Relaxed structures from a DFT study of interstitial In near the interface of amorphous Al2O3 on amorphous InGa3Zn2O8

They can include metastable forms and reference structures, such as a clean host or a free molecule. Learned potentials proposed many of the starting structures, and made any amorphous part.

A periodic cell (Al52Ga30In11O158Zn20, charge +3), relaxed in r2SCAN:
271
Lattice="11 0 0 0 11 0 0 0 25.3497" pbc="T T T"
Ga 8.361 3.849 0.224
O 7.865 9.378 0.23
O 0.25 9.924 0.258
In 2.524 3.936 0.4
Zn 3.594 0.726 0.641
Zn 7.566 0.334 0.664
Ga 5.565 5.206 0.947
O 5.861 7.177 0.939
Ga 9.582 9.085 0.916
Ga 3.243 7.328 1.034
O 3.706 5.515 1.127
O 5.786 3.18 1.208
O 8.915 5.42 1.165
In 10.914 6.174 1.195
O 1.414 7.746 1.211
O 8.999 2.77 1.61
O 2.984 2.336 1.654
Zn 10.953 2.884 1.687
O 3.253 10.142 1.669
O 0.385 0.985 1.77
Zn 1.395 9.841 1.875
O 6.299 0.366 2.134
O 8.998 10.555 2.116
O 0.759 4.508 2.34
O 9.847 7.778 2.335
Ga 6.019 2.083 2.621
O 3.91 7.857 2.725
O 5.993 5.434 2.821
Zn 8.311 6.392 2.772
Ga 5.646 7.271 3.01
Ga 10.271 0.4 3.147
Zn 8.694 3.608 3.266
O 7.287 7.959 3.312
Ga 2.787 2.037 3.42
Ga 3.817 9.917 3.371
In 7.311 10 3.385
O 0.355 9.844 3.596
O 4.62 2.519 3.881
Zn 4.765 4.54 3.918
O 1.03 6.763 3.947
Ga 10.744 8.072 3.935
O 7.22 2.439 4.003
O 2.816 0.373 4.09
Ga 1.254 4.87 4.08
O 9.957 1.862 4.285
O 8.765 5.188 4.279
O 5.412 9.969 4.293
Zn 2.892 7.174 4.357
O 1.727 2.976 4.556
O 3.133 5.207 4.757
O 8.637 10.672 4.902
O 2.995 8.982 5.023
O 5.094 7.304 5.089
Zn 1.588 10.341 5.092
Ga 8.262 1.485 5.242
Ga 5.489 2.39 5.564
O 10.103 8.008 5.649
O 5.862 4.225 5.693
Zn 10.72 2.904 5.785
O 0.521 4.704 5.842
Ga 4.774 9.005 5.757
In 7.806 4.958 6.112
O 6.626 1.095 6.214
Zn 4.774 5.92 6.303
O 8.742 2.856 6.512
In 2.452 3.841 6.476
Zn 10.7 6.305 6.573
In 9.07 9.534 6.614
O 0.56 10.347 6.678
O 4.032 2.413 6.773
O 7.065 9.069 7.108
O 4.584 10.215 7.129
O 0.967 2.449 7.409
O 9.116 5.724 7.462
O 1.234 7.068 7.529
O 6.295 6.003 7.595
Ga 6.363 10.739 7.581
Zn 1.622 0.603 7.658
Ga 0.804 8.796 7.726
O 3.642 5.106 7.763
O 8.638 0.19 8.056
In 8.021 2.235 8.438
Ga 4.428 1.862 8.47
O 4.243 7.843 8.465
O 10.068 8.986 8.504
Ga 5.306 4.862 8.704
Zn 2.713 6.698 8.705
In 6.328 7.812 8.718
O 6.123 1.236 8.759
O 3.157 0.658 8.887
O 1.974 9.476 8.926
Ga 3.876 9.636 8.861
Ga 0.306 2.734 9.13
O 6.971 3.94 9.256
Zn 8.826 5.197 9.261
O 9.601 3.272 9.514
O 5.74 9.779 9.537
O 0.163 0.889 9.679
Ga 9.569 10.853 9.675
O 4.447 3.206 9.771
O 1.552 3.934 9.824
O 7.896 7.179 9.925
Ga 9.588 7.922 9.938
Zn 1.825 0.001 10.278
O 10.28 6.287 10.253
O 5.274 5.732 10.353
Zn 6.407 0.249 10.577
O 8.258 1.015 10.554
Ga 2.931 3.257 10.848
O 2.435 6.842 10.771
O 9.762 9.48 11.008
In 6.046 3.927 11.223
In 0.807 5.407 11.237
O 3.104 9.791 11.187
O 2.371 1.631 11.492
In 9.282 2.487 11.665
Ga 4.209 6.459 11.743
Zn 7.655 6.531 11.781
O 5.347 1.14 11.963
O 7.991 4.5 12.014
Ga 2.22 8.395 11.956
O 10.913 3.634 12.092
O 3.546 4.544 12.057
O 5.892 7.198 12.332
Zn 3.718 0.177 12.409
O 10.321 0.995 12.857
Ga 1.112 1.377 12.875
O 0.6 8.324 12.926
Ga 9.822 9.139 12.869
O 8.382 7.952 12.982
O 3.394 7.522 13.095
O 5.913 3.582 13.337
O 0.813 5.641 13.313
Ga 6.242 1.672 13.459
O 2.066 10.907 13.48
O 8.046 2.155 13.589
Ga 6.62 8.413 13.555
Zn 3.999 4.066 13.826
Al 7.885 4.081 13.795
O 6.499 10.242 13.817
Al 0.214 4.071 13.869
O 1.419 2.744 13.992
Al 0.767 7.092 14.265
O 9.547 4.071 14.527
O 9.71 10.018 14.478
Ga 9.479 0.916 14.643
O 7.46 5.595 14.69
Al 3.748 7.529 14.915
O 4.204 5.71 14.981
O 5.787 7.655 15.097
O 5.536 1.426 15.167
O 10.339 7.291 15.238
O 3.475 9.322 15.165
Al 2.106 10.449 15.184
O 2.091 6.858 15.356
Al 6.471 10.897 15.449
O 3.298 3.447 15.546
Al 5.876 5.824 15.601
Al 8.783 6.497 15.641
O 10.575 1.945 15.839
Al 1.508 2.515 15.81
O 0.834 4.302 15.767
O 8.089 0.416 15.935
Al 2.516 5.165 15.871
O 2.341 0.969 16.024
Al 10 8.976 15.984
O 0.741 9.639 16.018
O 8.305 8.205 16.074
Al 4.797 2.731 16.223
Al 9.853 3.603 16.364
O 5.882 4.128 16.376
O 5.794 9.79 16.583
Al 6.665 8.206 16.764
Al 4.133 9.342 16.837
O 8.16 2.901 16.927
O 9.036 5.211 16.856
O 4.099 7.614 17.02
O 6.729 6.363 17.15
Al 7.379 4.457 17.334
Al 8.047 1.26 17.512
O 2.64 5.288 17.61
O 4.369 1.974 17.696
O 1.618 2.596 17.747
O 2.946 10.218 17.652
Al 1.2 9.633 17.77
Al 2.745 1.041 17.933
O 10.263 9.137 18.059
O 10.397 3.492 18.172
Al 2.919 6.962 18.165
O 1.475 7.968 18.235
O 6.608 0.643 18.32
Al 1.299 4.338 18.407
O 9.455 0.845 18.481
Al 0.005 1.831 18.545
O 6.952 8.527 18.484
O 0.984 0.239 18.559
O 0.219 5.729 18.591
Al 9.559 5.063 18.971
Al 7.348 6.825 18.953
Al 10.845 7.435 18.965
O 7.605 4.795 19.06
O 9.095 6.868 19.074
Al 5.205 1.574 19.237
Al 9.548 10.265 19.331
Al 6.466 10.068 19.393
O 4.8 9.357 19.614
O 3.459 0.948 19.683
O 3.54 6.799 19.783
O 6.035 2.925 20.143
O 2.002 4.247 20.097
O 6.044 6.444 20.094
O 0.578 1.921 20.238
O 8.056 10.115 20.217
Al 1.1 0.162 20.463
Al 6.217 4.708 20.549
O 5.784 0.464 20.616
Al 4.991 7.843 20.63
O 2.207 9.738 20.59
O 9.877 4.7 20.683
O 0.277 7.496 20.682
O 10.551 10.329 20.743
Al 3.88 10.48 20.678
Al 3.034 5.515 20.86
Al 1.41 3.026 21.268
O 4.47 4.648 21.444
Al 6.652 1.812 21.494
Al 1.817 8.155 21.542
Al 0.136 5.827 21.555
O 6.33 8.623 21.589
O 3.694 8.165 21.906
Al 7.701 9.594 21.884
O 8.332 2.36 21.951
O 7.264 4.9 22.038
O 1.884 6.262 21.955
Al 8.945 4.218 22.145
O 1.105 0.422 22.254
O 2.793 2.445 22.259
O 0.519 3.991 22.401
O 4.01 10.909 22.491
Al 10.717 10.197 22.57
Al 4.22 3.4 22.679
O 9.19 9.075 22.701
O 7.187 0.119 22.843
O 5.711 2.473 22.848
O 9.868 6.028 22.78
Al 2.579 0.817 23.039
O 0.9 8.849 23.032
Al 8.541 1.394 23.447
Al 6.657 5.767 23.468
Al 9.322 7.486 23.523
Al 4.269 7.919 23.528
Al 5.467 10.786 23.542
O 5.095 6.419 23.634
O 10.036 0.504 23.854
O 9.322 3.749 23.933
O 7.665 7.12 24.025
Al 0.083 3.981 24.068
O 5.454 9.131 24.194
O 4.113 3.504 24.436
O 2.14 0.573 24.69
O 2.922 8.033 24.67
Al 5.768 2.604 24.762
O 6.703 4.557 24.827
Al 1.091 8.422 24.778
O 5.181 0.875 24.895
O 7.594 1.938 24.858
O 0.97 5.186 24.991
O 10.318 7.715 24.981
O 0.551 2.62 25.097
Al 6.676 8.177 25.079
Al 0.43 0.779 25.205

A periodic cell (Al52Ga30In11O158Zn20, charge +3), relaxed in r2SCAN:
271
Lattice="11 0 0 0 11 0 0 0 25.3497" pbc="T T T"
O 7.853 9.37 0.235
Ga 8.332 3.866 0.278
O 0.266 9.932 0.267
In 2.529 3.929 0.401
Zn 7.441 0.293 0.548
Zn 3.616 0.72 0.647
Ga 5.563 5.213 0.942
O 5.837 7.181 0.929
Ga 9.583 9.101 0.919
Ga 3.266 7.332 1.028
O 8.923 5.447 1.134
O 3.705 5.511 1.124
O 5.82 3.188 1.204
In 10.929 6.189 1.198
O 1.431 7.752 1.211
O 9.023 2.795 1.63
O 3.014 2.334 1.656
Zn 10.972 2.899 1.702
O 3.266 10.143 1.682
O 0.405 1.005 1.782
Zn 1.413 9.799 1.884
O 6.304 0.367 2.122
O 9.02 10.546 2.119
O 0.777 4.525 2.338
O 9.86 7.777 2.335
Ga 6.036 2.083 2.618
O 3.917 7.854 2.729
O 6.001 5.437 2.814
Zn 8.321 6.385 2.771
Ga 5.652 7.272 3.027
Ga 10.287 0.396 3.143
Zn 8.721 3.58 3.312
O 7.299 7.959 3.288
Ga 2.803 2.034 3.421
Ga 3.837 9.922 3.384
In 7.333 10.004 3.358
O 0.375 9.842 3.602
O 4.636 2.52 3.878
Zn 4.777 4.539 3.916
Ga 10.748 8.074 3.94
O 7.23 2.421 4.011
O 1.039 6.77 3.956
O 2.838 0.377 4.106
Ga 1.27 4.876 4.082
O 9.962 1.857 4.289
O 8.77 5.187 4.282
O 5.441 9.966 4.289
Zn 2.901 7.182 4.361
O 1.74 2.982 4.548
O 3.148 5.214 4.76
O 8.639 10.662 4.907
O 3.028 8.984 5.031
O 5.125 7.301 5.087
Zn 1.611 10.334 5.101
Ga 8.267 1.468 5.257
Ga 5.499 2.386 5.564
O 10.099 7.998 5.65
O 5.87 4.223 5.688
Zn 10.724 2.902 5.791
O 0.528 4.701 5.84
Ga 4.817 9.006 5.763
In 7.807 4.959 6.118
O 6.633 1.098 6.234
Zn 4.776 5.918 6.3
O 8.751 2.849 6.517
In 2.458 3.838 6.476
Zn 10.704 6.298 6.576
In 9.053 9.513 6.612
O 0.563 10.341 6.675
O 4.042 2.416 6.773
O 7.045 9.054 7.096
O 4.593 10.222 7.128
O 0.971 2.448 7.41
O 9.119 5.719 7.466
O 1.231 7.065 7.535
O 6.294 5.997 7.597
Ga 6.373 10.734 7.603
Zn 1.615 0.598 7.665
Ga 0.8 8.794 7.727
O 3.641 5.107 7.761
O 8.613 0.171 8.061
In 8.017 2.231 8.441
Ga 4.428 1.859 8.471
O 4.241 7.845 8.461
O 10.062 8.982 8.502
Ga 5.302 4.857 8.706
Zn 2.713 6.698 8.708
In 6.322 7.803 8.724
O 6.121 1.238 8.775
Ga 3.876 9.639 8.85
O 3.156 0.654 8.887
O 1.972 9.475 8.926
Ga 0.305 2.731 9.131
O 6.97 3.939 9.26
Zn 8.822 5.191 9.266
O 9.599 3.265 9.515
O 5.748 9.779 9.531
O 0.161 0.88 9.665
Ga 9.564 10.846 9.674
O 4.444 3.205 9.771
O 1.551 3.928 9.827
O 7.894 7.176 9.927
Ga 9.587 7.917 9.939
O 10.276 6.281 10.257
Zn 1.826 10.996 10.281
O 5.271 5.734 10.352
Zn 6.405 0.246 10.585
O 8.261 1.008 10.556
O 2.434 6.837 10.774
Ga 2.929 3.249 10.853
O 9.763 9.474 11.008
In 6.042 3.927 11.228
In 0.805 5.403 11.239
O 3.103 9.786 11.19
O 2.367 1.623 11.494
In 9.282 2.48 11.669
Ga 4.208 6.454 11.749
Zn 7.655 6.526 11.785
O 5.344 1.131 11.971
O 7.988 4.496 12.016
Ga 2.22 8.39 11.961
O 10.911 3.631 12.093
O 3.552 4.536 12.059
O 5.892 7.193 12.335
Zn 3.718 0.166 12.418
O 10.322 0.988 12.859
Ga 1.113 1.366 12.882
O 0.598 8.316 12.928
Ga 9.822 9.133 12.871
O 8.382 7.947 12.984
O 3.394 7.519 13.101
O 5.913 3.575 13.34
O 0.817 5.636 13.314
Ga 6.24 1.665 13.467
O 2.069 10.897 13.49
O 8.045 2.148 13.59
Ga 6.619 8.406 13.562
Zn 3.999 4.057 13.831
Al 7.885 4.074 13.797
O 6.496 10.234 13.823
Al 0.215 4.066 13.87
O 1.422 2.738 13.991
Al 0.766 7.085 14.268
O 9.548 4.064 14.527
O 9.71 10.011 14.479
Ga 9.477 0.909 14.646
O 7.46 5.587 14.693
Al 3.748 7.525 14.924
O 4.202 5.703 14.983
O 5.787 7.645 15.102
O 5.534 1.417 15.174
O 10.338 7.285 15.24
O 3.478 9.317 15.176
Al 2.11 10.443 15.196
O 2.089 6.853 15.36
Al 6.469 10.888 15.457
O 3.297 3.441 15.551
Al 5.874 5.814 15.603
Al 8.782 6.491 15.645
O 10.577 1.938 15.838
Al 1.51 2.511 15.811
O 0.833 4.297 15.765
O 8.089 0.408 15.937
Al 2.516 5.16 15.872
O 2.344 0.967 16.027
Al 9.999 8.97 15.986
O 0.739 9.634 16.024
O 8.304 8.198 16.077
Al 4.794 2.721 16.232
Al 9.853 3.594 16.361
O 5.88 4.119 16.377
O 5.794 9.778 16.591
Al 6.665 8.194 16.769
O 8.162 2.893 16.919
O 9.038 5.204 16.858
Al 4.133 9.334 16.856
O 4.094 7.603 17.023
O 6.731 6.35 17.15
Al 7.378 4.446 17.333
Al 8.043 1.254 17.514
O 2.638 5.28 17.61
O 4.369 1.974 17.71
O 1.615 2.594 17.748
O 2.939 10.217 17.652
Al 1.195 9.63 17.776
Al 2.742 1.041 17.939
O 10.258 9.134 18.068
O 10.398 3.491 18.171
Al 2.911 6.954 18.168
O 1.471 7.967 18.249
O 6.606 0.635 18.317
Al 1.295 4.335 18.406
O 9.453 0.845 18.481
Al 0.002 1.827 18.544
O 6.946 8.508 18.489
O 0.977 0.237 18.56
O 0.22 5.733 18.581
Al 9.56 5.064 18.949
Al 7.34 6.807 18.96
Al 10.837 7.435 18.971
O 7.611 4.773 19.06
O 9.088 6.862 19.07
Al 5.209 1.57 19.254
Al 9.539 10.268 19.338
Al 6.453 10.05 19.389
O 4.781 9.33 19.592
O 3.433 0.951 19.69
O 3.53 6.787 19.784
O 1.995 4.247 20.098
O 6.029 6.404 20.083
O 0.57 1.92 20.238
O 6.059 2.877 20.189
O 8.043 10.122 20.216
Al 1.101 0.161 20.463
O 5.738 0.42 20.595
Al 6.217 4.666 20.551
Al 4.987 7.821 20.615
O 2.202 9.735 20.593
O 9.888 4.725 20.669
O 0.259 7.49 20.695
O 10.546 10.332 20.748
Al 3.886 10.477 20.666
Al 3.032 5.508 20.866
Al 1.413 3.018 21.264
O 4.467 4.633 21.444
Al 1.811 8.16 21.543
Al 6.683 1.697 21.567
Al 0.136 5.825 21.561
O 6.343 8.583 21.557
O 8.359 2.384 21.942
O 3.691 8.156 21.898
Al 7.674 9.611 21.889
O 7.27 4.908 22.036
O 1.879 6.259 21.961
Al 8.945 4.239 22.102
O 1.095 0.431 22.255
O 2.789 2.446 22.266
O 0.51 3.979 22.396
O 3.99 10.903 22.492
Al 10.7 10.22 22.578
Al 4.229 3.386 22.678
O 9.176 9.094 22.718
O 7.084 0.12 22.767
O 9.86 5.98 22.82
O 5.718 2.468 22.861
Al 2.57 0.816 23.036
O 0.89 8.86 23.032
Al 6.653 5.777 23.456
Al 9.323 7.489 23.522
Al 4.264 7.912 23.519
Al 5.451 10.776 23.523
Al 8.783 1.752 23.552
O 5.087 6.41 23.633
O 10.079 0.577 23.893
O 9.341 3.608 23.927
O 7.662 7.124 24.016
Al 0.108 3.992 24.068
O 5.449 9.121 24.182
O 4.121 3.491 24.441
O 2.163 0.578 24.696
O 2.923 8.035 24.665
Al 5.778 2.599 24.753
O 6.719 4.575 24.821
Al 1.095 8.433 24.775
O 5.224 0.85 24.913
O 7.599 1.967 24.867
O 0.974 5.205 24.986
O 10.32 7.727 24.979
O 0.596 2.643 25.111
Al 6.667 8.171 25.073
Al 0.464 0.788 25.234

A periodic cell (Al52Ga30In11O158Zn20, net moment 1 μB), relaxed in r2SCAN:
271
Lattice="11 0 0 0 11 0 0 0 25.3497" pbc="T T T"
Ga 8.36 3.904 0.213
O 7.873 9.386 0.2
O 0.286 9.916 0.275
In 2.509 3.916 0.418
Zn 7.583 0.343 0.697
Zn 3.602 0.692 0.678
O 5.614 7.2 0.722
Ga 5.538 5.239 0.937
Ga 9.587 9.103 0.909
Ga 3.426 7.351 0.997
O 3.681 5.48 1.148
O 8.944 5.475 1.108
O 5.784 3.202 1.193
In 10.974 6.201 1.222
O 1.51 7.737 1.185
O 8.972 2.827 1.599
O 2.983 2.309 1.66
Zn 10.921 2.883 1.696
O 3.282 10.126 1.728
O 0.359 1 1.764
Zn 1.434 9.716 1.905
O 6.269 0.365 2.138
O 8.986 10.57 2.106
O 0.779 4.491 2.306
O 9.859 7.804 2.305
Ga 6.016 2.097 2.601
Zn 8.29 6.417 2.712
O 6.002 5.511 2.776
O 3.922 7.843 2.763
O 7.249 8.018 3.053
Ga 10.275 0.389 3.155
Zn 8.684 3.662 3.272
Ga 5.617 7.295 3.276
Ga 2.793 2.029 3.439
In 7.277 10.03 3.43
Ga 3.842 9.905 3.451
O 0.363 9.839 3.599
O 4.625 2.543 3.845
Zn 4.742 4.572 3.848
O 7.239 2.458 3.948
O 0.958 6.759 3.867
Ga 10.688 8.082 3.945
O 2.823 0.369 4.126
Ga 1.259 4.861 4.055
O 9.98 1.896 4.248
O 8.723 5.264 4.25
Zn 2.795 7.193 4.315
O 5.419 9.867 4.384
O 1.736 2.993 4.551
O 3.112 5.258 4.67
O 8.651 10.707 4.884
O 5.204 7.298 5.119
O 2.981 8.957 5.051
Zn 1.587 10.348 5.135
Ga 8.296 1.54 5.206
Ga 5.494 2.47 5.536
O 5.868 4.295 5.582
O 10 7.992 5.623
Zn 10.702 2.939 5.807
O 0.505 4.74 5.8
Ga 4.69 8.929 5.959
In 7.782 5.056 6.124
O 6.672 1.212 6.189
Zn 4.747 5.908 6.288
O 8.749 2.931 6.463
In 2.413 3.878 6.503
Zn 10.709 6.334 6.582
In 9.07 9.565 6.636
O 4.039 2.484 6.709
O 0.499 10.315 6.681
O 4.587 10.512 7.013
O 7.035 9.145 7.141
O 0.914 2.494 7.414
O 9.13 5.767 7.473
O 1.24 7.081 7.53
Ga 6.379 10.842 7.477
O 6.268 6.042 7.574
Zn 1.458 0.62 7.74
O 3.596 5.177 7.698
O 4.199 8.081 7.764
Ga 0.797 8.792 7.777
O 8.691 0.242 8.02
Ga 4.408 1.897 8.395
In 8.028 2.262 8.387
O 10.053 8.977 8.535
Ga 3.85 9.807 8.639
Zn 2.82 6.795 8.705
In 6.172 7.841 8.738
O 6.111 1.245 8.767
Ga 5.255 4.942 8.758
O 3.104 0.746 8.87
O 2.018 9.522 8.892
O 6.985 4.066 9.147
Ga 0.287 2.746 9.171
Zn 8.726 5.19 9.231
O 9.563 3.244 9.541
O 0.205 0.862 9.632
O 4.391 3.338 9.595
O 5.51 9.738 9.581
Ga 9.579 10.843 9.687
O 1.527 3.955 9.835
O 4.83 6.339 9.946
O 7.761 7.314 9.961
Ga 9.484 7.929 9.957
Zn 1.885 0.034 10.346
O 9.991 6.236 10.431
Zn 6.334 0.189 10.616
O 8.253 0.898 10.569
O 2.084 6.878 10.646
Ga 2.976 3.328 10.818
O 9.819 9.454 11.035
In 6.31 3.306 11.093
In 0.673 5.387 11.212
O 2.954 9.759 11.299
O 2.416 1.708 11.499
In 9.206 2.452 11.722
Zn 7.905 6.348 11.761
Ga 4.439 6.388 11.756
Ga 2.166 8.255 11.901
O 3.676 4.598 12.013
O 10.934 3.541 12.1
O 5.315 0.805 12.184
O 8.115 4.432 12.164
O 6.098 6.882 12.42
Zn 3.683 10.981 12.593
Ga 1.11 1.455 12.824
O 10.334 0.983 12.865
Ga 9.874 9.106 12.881
O 3.502 7.463 12.982
O 8.535 7.807 13.011
O 0.636 8.302 13.028
O 0.717 5.62 13.32
Ga 6.217 1.761 13.466
O 1.983 10.969 13.53
Ga 6.772 8.202 13.582
O 8.077 2.067 13.691
O 6.011 3.6 13.833
Zn 4.116 4.091 13.791
Al 0.183 4.039 13.868
Al 7.857 4.045 13.906
O 6.654 9.993 13.851
O 1.401 2.751 14.033
Al 0.738 7.043 14.308
O 9.739 9.987 14.49
Ga 9.484 0.896 14.64
O 9.56 4.021 14.617
O 7.519 5.578 14.83
Al 3.783 7.486 14.827
O 4.229 5.68 15.016
O 5.796 7.583 15.12
O 3.445 9.286 15.115
O 5.567 1.304 15.184
Al 2.064 10.437 15.183
O 2.136 6.813 15.3
O 10.377 7.253 15.372
Al 6.538 10.797 15.383
O 3.339 3.407 15.53
Al 5.895 5.763 15.66
Al 1.541 2.499 15.821
O 0.873 4.284 15.845
Al 8.812 6.471 15.75
O 10.597 1.898 15.904
Al 2.572 5.123 15.866
O 8.126 0.336 15.974
Al 10 8.968 15.997
O 2.35 0.937 16.052
O 8.312 8.186 16.119
O 0.737 9.626 16.064
Al 4.855 2.679 16.185
Al 9.875 3.557 16.401
O 5.855 4.119 16.544
O 5.8 9.765 16.572
Al 6.649 8.181 16.779
Al 4.135 9.329 16.774
O 8.171 2.865 16.966
O 9.063 5.171 16.96
O 4.128 7.616 17.042
O 6.753 6.354 17.212
Al 7.389 4.414 17.397
Al 8.06 1.21 17.513
O 2.668 5.284 17.613
O 4.401 1.933 17.678
O 2.973 10.186 17.655
O 1.653 2.57 17.77
Al 1.228 9.614 17.794
Al 2.781 1.019 17.922
O 10.283 9.115 18.113
O 10.433 3.47 18.203
Al 2.949 6.954 18.163
O 1.497 7.948 18.253
O 6.63 0.612 18.351
Al 1.303 4.328 18.368
O 9.471 0.827 18.504
Al 0.034 1.804 18.532
O 6.962 8.523 18.502
O 1.004 0.216 18.579
O 0.234 5.727 18.6
Al 9.576 5.055 18.966
Al 7.359 6.823 18.968
Al 10.856 7.43 18.973
O 7.622 4.769 19.115
O 9.105 6.86 19.103
Al 5.226 1.548 19.227
Al 6.477 10.05 19.408
Al 9.56 10.253 19.354
O 4.813 9.346 19.636
O 3.482 0.932 19.683
O 3.558 6.789 19.789
O 6.058 2.899 20.139
O 1.993 4.243 20.084
O 6.056 6.43 20.107
O 0.581 1.906 20.246
O 8.068 10.105 20.238
Al 1.099 0.159 20.477
Al 6.237 4.687 20.537
O 5.795 0.448 20.635
Al 5.004 7.829 20.634
O 2.199 9.738 20.586
O 9.896 4.696 20.688
O 0.285 7.494 20.693
Al 3.881 10.462 20.684
Al 3.042 5.495 20.842
O 10.553 10.327 20.773
Al 1.409 3.028 21.258
O 4.47 4.598 21.396
Al 6.665 1.798 21.493
Al 1.826 8.156 21.541
Al 0.147 5.824 21.559
O 6.356 8.602 21.585
O 1.905 6.256 21.946
O 3.693 8.213 21.882
Al 7.71 9.586 21.899
O 8.345 2.348 21.956
O 7.279 4.881 22.034
Al 8.956 4.205 22.138
O 1.111 0.416 22.272
O 2.788 2.445 22.258
O 0.527 3.989 22.405
O 4.007 10.925 22.49
Al 10.727 10.192 22.594
Al 4.223 3.393 22.668
O 9.199 9.067 22.719
O 7.199 0.122 22.845
O 5.714 2.46 22.845
O 9.873 6.031 22.782
O 0.919 8.845 23.037
Al 2.581 0.825 23.052
Al 6.657 5.779 23.439
O 5.084 6.402 23.424
Al 8.549 1.394 23.463
Al 9.33 7.48 23.547
Al 4.296 7.923 23.486
Al 5.469 10.817 23.53
O 10.04 0.495 23.873
O 9.326 3.74 23.925
O 7.658 7.124 24.034
Al 0.088 3.979 24.072
O 5.471 9.153 24.137
O 4.108 3.508 24.424
O 2.966 8.037 24.636
O 2.157 0.569 24.704
Al 5.761 2.609 24.765
O 6.694 4.588 24.813
Al 1.138 8.411 24.782
O 5.167 0.883 24.895
O 7.584 1.935 24.859
O 0.97 5.188 24.983
O 10.349 7.722 24.98
O 0.561 2.615 25.092
Al 6.66 8.207 25.067
Al 0.452 0.771 25.241
